Computed values

tetragonal intermetallic NbIr [P4/mmm], substitutional bismuth on the iridium site, 1 out of 16 / r²SCAN+SOC (remark: doubtful: it includes the strain energy of another functional's geometry) / substitution energy: 2.06 eV
AuSb [Pnma], In at the Sb position (In_Sb), 1/16 substitution / LDA (remark: doubtful: it includes the strain energy of another functional's geometry) / substitution energy: -0.37 eV
B4CaO7 [Pmn21], Mg at the Ca position (Mg_Ca), 1/4 substitution / r²SCAN / substitution energy: 2.39 eV
F6ScZr [Fm-3m], Hf at the Zr position (Hf_Zr), 1/4 substitution / MACE-MPA-0 (machine-learned potential) / substitution energy: -0.39 eV
Ti2V5W5 [P3m1], Mn substituting for V (next to 2 Ti, 3 V and 9 W), 1 in 15 / r²SCAN / substitution energy: 0.25 eV
C4Ti3W [I4/mmm], vanadium at the W position, 1/4 substitution / PBEsol / substitution energy: -0.39 eV
D03-ordered AlFe3, Zr at the Al position (Zr_Al), 1/8 substitution / r²SCAN+rVV10 / substitution energy: 0.91 eV
Cu2HgSiSe4 [Pmn21], Fe substituting for Si, 1 in 4 / LDA (remark: doubtful: it includes the strain energy of another functional's geometry) / substitution energy: 1.41 eV
Bi2Pd [Pa-3], Pb at the Bi position (Pb_Bi), 1/16 substitution / PET-OMat-S (machine-learned potential) / substitution energy: 0.12 eV
Al2TaZn [P4/mmm], Sn at the Ta position (Sn_Ta), 1/8 substitution / r²SCAN+D3(BJ)-ATM / substitution energy: 2.66 eV
Ga3PSb2 [R3], Ge at the Ga position (Ge_Ga) (site 3 of 4), 1/24 substitution / r²SCAN (remark: doubtful) / substitution energy: 1.25 eV
S6SeSn4Te [Cm], Ga at the Sn position (Ga_Sn) (next to 5 S and 1 Te), 1/8 substitution / PBEsol+D3(BJ) (remark: doubtful: it includes the strain energy of another functional's geometry) / substitution energy: 0.45 eV
MgNiZn11 [P-1], Co substituting for Zn (next to 10 Zn), 1 in 22 / r²SCAN (remark: doubtful) / substitution energy: -0.34 eV
AgAuBaS2 [C2/m], Pb at the Au position (Pb_Au), 1/6 substitution / MS1 (remark: doubtful: it includes the strain energy of another functional's geometry) / substitution energy: 0.05 eV
L12 MnPt3 [Pm-3m], Nb substituting for Mn, 1 in 8 / SevenNet-0 (machine-learned potential) / substitution energy: -1.37 eV
Co2FeGa2Ir2Mn [P-4m2], Cu at the Mn position (Cu_Mn), 1/4 substitution / r²SCAN / substitution energy: 1.33 eV